Formula; Space group; measured; Functional; Remark; LO phonon at Γ [cm⁻¹]
platinum selenide PtSe2; No. 164; -; revPBE; "it relaxed far from the starting structure; the highest of several in any direction"; 220
rock-salt LaS; Fm-3m; -; GGA-PBE; the same as its TO mode, since it is a metal in this method; 252
trippkeite CuAs2O4; -; -; HSEsol; the highest of several in any direction; 818
berndtite (SnS2); No. 164; -; RPBE; "it relaxed far from the starting structure; the highest of several in any direction"; 336
rock-salt TiN; Fm-3m; -; GGA-PBEsol; the same as its TO mode, since it is a metal in this method; 536
calcite-type FeBO3; R-3c; -; PBE+U; the highest of several in any direction; 1302
Na2IrO3; C2/m; -; HSE06+D3; the highest of several in any direction; 645
orthorhombic K3SbS4; -; -; r²SCAN; the highest of several in any direction; 389
chalcopyrite ZnSnP2; I-42d; -; r2SCAN+D3; the highest of several in any direction; 366
Mn3O4; I41/amd; -; revPBE; the highest of several in any direction; 613
corundum-type Mg4Ta2O9; -; -; B3LYP; the highest of several in any direction; 805
LaVO4; P21/c; -; r2SCAN+rVV10; the highest of several in any direction; 949
rutile-type MnF2; -; -; r2SCAN+D4; "the highest of several in any direction; with HSE06's ε∞"; 511
copper iron sulfide CuFeS2; No. 122; -; r2SCAN+rVV10; "the highest of several in any direction; with PBEsol+U's ε∞"; 390
WOCl4; No. 79; -; revPBE; the highest of several in any direction; 1012
rock-salt EuS; -; zone-centre LO phonon = 266 cm⁻¹ (300 K); vdW-DF3-opt2; the same as its TO mode, since it is a metal in this method; 216